Task: estimate the DD-PBE0 on HSE06 geometries result for Co on Al's site in wurtzite AlN (space group P63mc) (charge 0, spin 2, about Cs symmetry, nucleus: N with 3 Al at 1.88 Å and 1 Co at 1.96 Å, 1.96 Å from the atom with the most spin).
Answer: isotropic part of the nitrogen-14 hyperfine tensor 5.91 MHz, nitrogen-14 anisotropic hyperfine parameter (A∥ − a)/2 1.57 MHz, e²Qq/h (¹⁴N) 0.77 MHz and net unpaired spin inside the atomic Voronoi polyhedron 0.187 electrons